First-principles data

Formula	Symmetry	System	Theory	a-axis length [Å]	Lattice parameter b [Å]	Unit cell dimension c [Å]	Calculated density [g/cc]	Mean nearest-neighbour distance [Å]	Shortest bond length from O to its first coordination sphere [Å]
ordered Hf0.75Zr0.25O2	Pmm2	+1.6% isotropic strain within the (100) plane	DFT (PBEsol)	3.517	7.235	5.224	9.428	2.054	2.043